tetragonal AgInSe2(110) on an orthorhombic LaYO3(100) substrate / r2SCAN+rVV10 / work of separation 1.08 J/m² / shortest distance across 2.07 Å / interface dipole 1.04 eV
cubic RuAl(110) on a cubic Rb2O(110) substrate, coincidence cell 4 / r2SCAN+rVV10 (remark: this method failed a lab check: work of separation) / work of separation 1.18 J/m²
fcc Ni(100) on a tetragonal VNi3(001) substrate / r2SCAN+rVV10 / work of separation 6.48 J/m² / shortest distance across 2.44 Å / contact potential 0.224 eV
orthorhombic SiSe2(010) on a hexagonal MoTe2(0001) substrate / r2SCAN+rVV10 / work of separation 0.200 J/m² / shortest distance across 3.85 Å / interface dipole -0.128 eV
CsCl-type PrHg(100) on a cubic RbF(100) substrate, coincidence cell 2 / r2SCAN+rVV10 (remark: this method failed a lab check: work of separation) / work of separation 0.643 J/m²
hexagonal LiPd(10-11) on a tetragonal Sn(110) substrate / r2SCAN+rVV10 / work of separation 1.86 J/m² / shortest distance across 2.58 Å / contact potential -0.856 eV
4H SiC(11-20) on P21 HfZrO4(001) [ferroelectric hafnia (100)] / r2SCAN+rVV10 / work of separation 3.91 J/m² / shortest distance across 1.68 Å / interface dipole 0.592 eV
rock salt-type TiN(001)–Cr(110) interface / r2SCAN+rVV10 / work of separation 2.43 J/m² / work of adhesion (at most twice the metal's surface energy) 2.43 J/m² / contact angle 103 degrees / spacing 2.22 Å
Pnma Sr3SiO(010) on C2/c Nb2O5(111) / r2SCAN+rVV10 / work of separation 1.91 J/m² / shortest distance across 1.83 Å / interface dipole -1.83 eV
α2-Ti3Al(10-10) on a cubic GeTe(100) substrate, coincidence cell 2 / r2SCAN+rVV10 (remark: this method failed a lab check: work of separation) / work of separation 2.68 J/m²
Heusler Co2MnGe(111) on a cubic Cs2TeBr6(111) substrate / r2SCAN+rVV10 (remark: this method failed a lab check: work of separation) / work of separation 1.50 J/m²
tetragonal Sn(100) on a monoclinic NbAs2(20-1) substrate, coincidence cell 3 / r2SCAN+rVV10 / work of separation 1.30 J/m² / shortest distance across 2.70 Å / contact potential -1.02 eV